Calculated properties

1. aqueous cleavage of the Si-Si bond of SiH2(OH)-SiH2CH3 (a cluster model of carbon-doped silicon) by HF, 3 extra explicit H2O, [etchant] = 1 M, associative pathway: DLPNO-CCSD(T)/CBS//B3LYP-D4 plus ωB97M-V/SMD solvation (remark: this method missed its lab check; in ωB97M-V/SMD it lies below a neighboring minimum, so is no barrier from that side) first transition-state Gibbs energy referenced to infinitely separated reactants (silicon–fluorine bond formation and 2 hydrogen transfers, 25 °C) 74.2 kJ mol⁻¹
2. Si–O bond scission in aqueous SiF3-OSiH3, a molecular model of SiO2, by H2O with the aid of NH3, 3 extra explicit H2O, [etchant] = 1 M, associative pathway: ωB97M-V/SMD//B3LYP-D4 (remark: this method missed its lab check; no saddle was found, so a constrained structure stands in for it; in ωB97M-V/SMD it lies below a neighboring minimum, so is no barrier from that side) free energy of the Si–O bond-forming transition state TS1 relative to the isolated reactants at 25 °C 28.9 kJ mol⁻¹
3. aqueous cleavage of the Si-F bond of Si(OSiH3)3-F (a cluster model of fluorinated SiO2) by H3PO4, 3 extra explicit H2O, [etchant] = 1 M, associative pathway: r²SCAN-D4/SMD//B3LYP-D4 (remark: this method missed its lab check; in ωB97M-V/SMD it lies below a neighboring minimum, so is no barrier from that side) free energy of the Si–O bond-forming transition state TS1 relative to the isolated reactants at 25 °C 45.1 kJ mol⁻¹
4. H3PO4-promoted Si–O bond cleavage by water in the titanium silicate cluster Si(OH)3-OTi(OH)3 in aqueous solution, 3 extra explicit H2O, [etchant] = 1 M, associative pathway: PBE0-D3(BJ)/SMD//B3LYP-D4 (remark: this method missed its lab check; in ωB97M-V/SMD it lies below a neighboring minimum, so is no barrier from that side; includes the metal's uptake of water; the metal may hold too few waters; forms with a further bridge, which can be much lower, were left out) free energy of the Si–O bond-forming transition state TS1 relative to the isolated reactants at 25 °C 52.4 kJ mol⁻¹
5. the aqueous oxidation of the Si-Ge bond of SiH-Ge at a corner of a ten-atom cage cut from silicon and capped with H, as on a (111) face, with Si elsewhere (a cluster model of SiGe) by H2O2, 3 further explicit waters, etchant at 1 mol/L, multistep oxidation: PBE0-D3(BJ)/SMD//B3LYP-D4 (remark: this method missed its lab check; in ωB97M-V/SMD it lies below a neighboring minimum, so is no barrier from that side) first transition-state Gibbs energy referenced to infinitely separated reactants (silicon–oxygen bond formation and 2 hydrogen transfers, 25 °C) 91.0 kJ mol⁻¹
6. reaction Si(OSiH3)2(OH)-OSiH3 + CH3COOH (aq, Si-O cleavage, SiO2 cluster model), 3 extra explicit H2O, [etchant] = 1 M, associative pathway: PBE0-D3(BJ)/SMD//B3LYP-D4 (remark: this method missed its lab check; in ωB97M-V/SMD it lies below a neighboring minimum, so is no barrier from that side) first transition-state Gibbs energy referenced to infinitely separated reactants (silicon–oxygen bond formation and 2 hydrogen transfers, 25 °C) 70.0 kJ mol⁻¹, Gibbs free energy of the second transition state (H transfer) relative to the separated reactants at 25 °C 69.1 kJ mol⁻¹
7. the aqueous cleavage of the Si-O bond of SiF3-OSi(OH)2F (a cluster model of SiO2) by F⁻, 3 further explicit waters, etchant at 1 mol/L, associative path: ωB97M-V/C-PCM//B3LYP-D4 (remark: this method missed its lab check; no saddle was found, so a constrained structure stands in for it; in ωB97M-V/SMD it lies below a neighboring minimum, so is no barrier from that side) free energy of the Si–F bond-forming transition state TS1 relative to the isolated reactants at 25 °C 3.6 kJ mol⁻¹
8. aqueous cleavage of the Ge-Ge bond of GeH3-GeH3 (a cluster model of germanium) by HF2⁻, adduct-free direct pathway, 1 M etchant, 3 added explicit waters: r²SCAN-D4/SMD//B3LYP-D4 (remark: this method missed its lab check; no saddle was found, so a constrained structure stands in for it) G(TS1) − G(separated reactants) for Ge-F formation and Ge-Ge cleavage at 25 °C 148.4 kJ mol⁻¹
9. reaction of the OH⁻ anion with Si(GeH3)F2–GeH3 (model compound for SiGe) that cleaves the Si–Ge linkage in water, 3 extra explicit H2O, [etchant] = 1 M, associative pathway: PBE0-D3(BJ)/SMD//B3LYP-D4 (remark: this method missed its lab check; in ωB97M-V/SMD it lies below a neighboring minimum, so is no barrier from that side) first transition-state Gibbs energy referenced to infinitely separated reactants (silicon–oxygen bond formation and 2 hydrogen transfers, 25 °C) 38.5 kJ mol⁻¹
10. Si-O hydrolysis in Si(NH2)2(OH)-OSiH3 (SiON cluster model, aqueous, H3PO4-assisted), 3 extra explicit H2O, [etchant] = 1 M, associative pathway: ωB97M-V/C-PCM//B3LYP-D4 (remark: this method missed its lab check; the vibrations don't confirm a saddle) relative Gibbs energy of TS1 (Si-O bond forming and H transfer, 25 °C, separated reactants taken as zero) 22.9 kJ mol⁻¹
11. hydrolytic Si–O scission aided by H3PO4(aq) in the Si(OSiH3)2(CH3)-OSiH3 cluster representing a low-k SiCOH dielectric, 3 extra explicit H2O, [etchant] = 1 M, associative pathway: ωB97M-V/SMD//B3LYP-D4 (remark: this method missed its lab check; in ωB97M-V/SMD it lies below a neighboring minimum, so is no barrier from that side) first transition-state Gibbs energy referenced to infinitely separated reactants (silicon–oxygen bond formation and 2 hydrogen transfers, 25 °C) 103.5 kJ mol⁻¹
12. Ge–H bond-breaking reaction between the OH⁻ anion and the Ge model cluster GeH(GeH3)2-H with water as solvent, adduct-free direct pathway, 1 M etchant, 3 added explicit waters: ωB97M-V/SMD//B3LYP-D4 (remark: this method missed its lab check; no saddle was found, so a constrained structure stands in for it) G_rel of the first TS (Ge-O forming, Ge-H breaking) at 25 °C, referenced to the free reactants 121.4 kJ mol⁻¹
13. the aqueous oxidation of the Si-Ge bond of SiH(GeH3)(OH)-GeH3 (a cluster model of SiGe) by peracetic acid, 3 further explicit waters, etchant at 1 mol/L, multistep oxidation: ωB97M-V/C-PCM//B3LYP-D4 (remark: this method missed its lab check; in ωB97M-V/SMD it lies below a neighboring minimum, so is no barrier from that side) first transition-state Gibbs energy referenced to infinitely separated reactants (silicon–oxygen bond formation and 2 hydrogen transfers, 25 °C) 80.7 kJ mol⁻¹, G(TS2, 2 H transfers) − G(separated reactants) at 25 °C 73.3 kJ mol⁻¹
14. oxidation of the Ge–H bond in the SiGe cluster model Ge(SiH3)F2–H by H2O2 in aqueous solution, microsolvated by 3 additional H2O, c(etchant) = 1 mol/L, oxidation in multiple steps: r²SCAN-D4/SMD//B3LYP-D4 (remark: this method missed its lab check; in ωB97M-V/SMD it lies below a neighboring minimum, so is no barrier from that side) relative Gibbs energy of TS1 (Ge-O bond forming and H transfer, 25 °C, separated reactants taken as zero) 27.8 kJ mol⁻¹
15. aqueous cleavage of the Si-O bond of Si(CH=CH2)(OH)2-OSiH3 (a cluster model of a low-k film or a silane's monolayer) by water, model with 3 extra explicit waters, reacting associatively in pure water: ωB97M-V/C-PCM//B3LYP-D4 (remark: this method missed its lab check; in ωB97M-V/SMD it lies below a neighboring minimum, so is no barrier from that side) first transition-state Gibbs energy referenced to infinitely separated reactants (silicon–oxygen bond formation and 2 hydrogen transfers, 25 °C) 105.0 kJ mol⁻¹, Gibbs energy of the Si–O cleavage/H-transfer transition state TS2 at 25 °C relative to the reactants at infinite separation 99.9 kJ mol⁻¹
16. the aqueous cleavage of the Si-N bond of Si(NHSiH3)2F-NHSiH3 (a cluster model of silicon nitride) by H2O2 (keeping its O-O bond), 3 further explicit waters, etchant at 1 mol/L, associative path: PBE0-D3(BJ)/SMD//B3LYP-D4 (remark: this method missed its lab check; in ωB97M-V/SMD it lies below a neighboring minimum, so is no barrier from that side) relative Gibbs energy of TS1 (Si-O bond forming and H transfer, 25 °C, separated reactants taken as zero) 58.6 kJ mol⁻¹, Gibbs free energy of the second transition state (H transfer) relative to the separated reactants at 25 °C 58.1 kJ mol⁻¹
17. Si-C bond breaking in the SiF3-CH2SiH3 model cluster for SiC or SiCO (etch species: OH⁻, solvent: water), 3 extra explicit H2O, [etchant] = 1 M, associative pathway: r²SCAN-D4/SMD//B3LYP-D4 (remark: this method missed its lab check; no saddle was found, so a constrained structure stands in for it) relative Gibbs energy of TS1 (Si-O bond forming and H transfer, 25 °C, separated reactants taken as zero) 33.7 kJ mol⁻¹
18. hydrolysis of the Ge–O bond of Ge(OH)3-OSi(OH)3 (a cluster model of SiGe oxide) in aqueous solution, model with 3 extra explicit waters, reacting associatively in pure water: r²SCAN-D4/SMD//B3LYP-D4 (remark: this method missed its lab check; in ωB97M-V/SMD it lies below a neighboring minimum, so is no barrier from that side) free energy of the Ge–O bond-forming transition state TS1 relative to the isolated reactants at 25 °C 15.2 kJ mol⁻¹, G(TS2, 2 H transfers) − G(separated reactants) at 25 °C 22.9 kJ mol⁻¹, Gibbs free energy change at 25 °C from the isolated reactants to the third transition state (transfer of hydrogen) 28.3 kJ mol⁻¹
19. Si–N bond scission in aqueous Si(NH2)3-N(CH3)SiH3, a molecular model of SiCN, by H2O with the aid of H3PO4, 3 extra explicit H2O, [etchant] = 1 M, associative pathway: LC-ωPBE-D3(BJ)/SMD//B3LYP-D4 (remark: this method missed its lab check; no saddle was found, so a constrained structure stands in for it) free energy of the Si–O bond-forming transition state TS1 relative to the isolated reactants at 25 °C -2.6 kJ mol⁻¹, Gibbs energy of the ninth transition state relative to the separated reactants (Si-N breaks, 25 °C) -28.1 kJ/mol
20. HF attack on cluster-modeled low-k organosilicate (SiF3-CH3) in water with Si-C bond rupture, 1 further explicit water, etchant at 1 mol/L, associative path: PBE0-D3(BJ)/SMD//B3LYP-D4 (remark: this method missed its lab check; in ωB97M-V/SMD it lies below a neighboring minimum, so is no barrier from that side) relative Gibbs energy of TS1 (Si-F bond forming and H transfer, 25 °C, separated reactants taken as zero) 51.4 kJ mol⁻¹
21. aqueous oxidation of the Si-Si bond of Si(OSiH3)3-SiH3 (a cluster model of silicon under its native oxide) by peracetic acid, microsolvated by 3 additional H2O, c(etchant) = 1 mol/L, oxidation in multiple steps: r²SCAN-D4/SMD//B3LYP-D4 (remark: this method missed its lab check; in ωB97M-V/SMD it lies below a neighboring minimum, so is no barrier from that side) relative Gibbs energy of TS1 (Si-O bond forming and H transfer, 25 °C, separated reactants taken as zero) 65.4 kJ mol⁻¹
22. Si-N bond-breaking reaction in wet etching of silicon nitride by aqueous HF plus H3O⁺ (cluster model SiF3-NHSiH3), reactants plus 3 explicit H2O, preformed etchant complex conc. 1 M, associative mechanism: DLPNO-CCSD(T)/CBS//B3LYP-D4 plus ωB97M-V/SMD solvation (remark: this method missed its lab check; the vibrations don't confirm a saddle) relative Gibbs energy of TS1 (Si-F bond forming and H transfer, 25 °C, separated reactants taken as zero) 39.2 kJ mol⁻¹
23. Ge–N bond scission in Ge(OH)3-NH2 (oxidized Ge nitride surface cluster) by aqueous HF in the presence of H3O⁺, reactants plus 3 explicit H2O, preformed etchant complex conc. 1 M, associative mechanism: PBE0-D3(BJ)/SMD//B3LYP-D4 (remark: this method missed its lab check; in ωB97M-V/SMD it lies below a neighboring minimum, so is no barrier from that side) relative Gibbs energy of TS1 (Ge-F bond forming and H transfer, 25 °C, separated reactants taken as zero) -14.5 kJ mol⁻¹
24. reaction of the F⁻ anion with GeH2(OH)–SiH3 (model compound for SiGe) that cleaves the Ge–Si linkage in water, 3 extra explicit H2O, [etchant] = 1 M, associative pathway: ωB97M-V/SMD//B3LYP-D4 (remark: this method missed its lab check; no saddle was found, so a constrained structure stands in for it) free energy of the Ge–F bond-forming transition state TS1 relative to the isolated reactants at 25 °C 64.7 kJ mol⁻¹, Gibbs energy at 25 °C of the second transition state, where the germanium–silicon bond breaks, referenced to infinitely separated reactants 134.8 kJ mol⁻¹